Computed values

Task: estimate the r2SCAN result for substitutional C on the Ga site (5-fold site) in Ga2GeO5 in Pnnm (1 out of 8).
Answer: calculated gap between filled and empty levels 0.000 eV

Task: estimate the HSE06 result for Rb2NaMnF6 in I4/mmm.
Answer: calculated gap between filled and empty levels 3.561 eV and largest spin moment on one atom 3.475 μB